Computed values

According to AM05, the neutral point defect He$_{i}$ in ordered NbNiGe$_{0.5}$Si$_{0.5}$ in P4mm, tetragonal (24-atom cell) has a near-Fermi-level density of states (DOS, window half-width ≈ 0.4 eV) of 0.639 states/eV per atom.

According to r2SCAN, the (001) surface plane of SrPdIn in Pnma, orthorhombic (16.9 Å film) has a mean distance to the closest neighbouring atom of 2.916 angstrom, a film thickness (nucleus to nucleus) of 16.04 angstrom and a minimum interatomic distance of 2.701 angstrom.

At the OFR2 level, the point defect Cd$_{Au}$ in Y$_{3}$Au$_{2}$Al$_{3}$ in P31m, trigonal (1 in 6) shows a near-Fermi-level density of states (DOS, window half-width ≈ 0.4 eV) of 0.693 states/eV per atom.

According to SOGGA, Mo substituting for V in VRh in P4/mmm (1 in 16) has a near-Fermi-level density of states (DOS, window half-width ≈ 0.4 eV) of 1.062 states/eV per atom.

According to MS-PBEl, titanium monocarbide in P6$_{3}$/mmc, hexagonal has a near-Fermi-level density of states (DOS, window half-width ≈ 0.4 eV) of 0.229 states/eV per atom.

At the r2SCANh level, the neutral point defect V$_{W}$ in WMn$_{2}$Si in P4/mmm, tetragonal (32-atom cell) (remark: doubtful: the moment doesn't fit the electron count, so bands are partly filled on this k-mesh) shows a calculated occupied-unoccupied gap of 0.000 eV, a net spin magnetic moment per cell of 6.25 Bohr magnetons and a highest spin magnetic moment among all atomic sites of 1.732 Bohr magnetons.

According to r2SCAN, the neutral point defect V$_{Zn}$ (site 3 of 6) in Zn$_{6}$SeTe$_{5}$ in Cm, monoclinic (36-atom cell, from the pure elements) has a formation enthalpy of 2.64 eV.

According to r2SCAN, a slab cut parallel to the (11-20) plane of MgYPt$_{4}$Al$_{2}$ (about 9 Å thick (on the ordered crystal's own axes), with Zn for the outermost Mg) has an electron work function of 4.60 eV.

At the r2SCAN level, gadolinium molybdate in P-42$_{1}$m, tetragonal shows a calculated widest gap in the density of states around E$_{F}$ of 3.931 eV and a calculated occupied-unoccupied gap of 3.931 eV.

At the HSE06 level, the (010) surface plane of Hf$_{2}$NiP in P2$_{1}$/m, monoclinic (7.1 Å film) shows a calculated E$_{gap}$ of 0.00 eV.

At the sX-LDA level, the neutral point defect Si$_{i}$ in Mg$_{3}$Y$_{3}$PtSi$_{2}$ in P-62m, hexagonal (27-atom cell) shows a near-Fermi-level density of states (DOS, window half-width ≈ 0.4 eV) of 0.358 states/eV per atom.

At the HSE06 level, the (0001) surface plane of Sr$_{3}$CoC$_{3}$N$_{3}$ in P6$_{3}$/m, hexagonal (8.0 Å film) shows a specific surface energy of 0.65 J m⁻².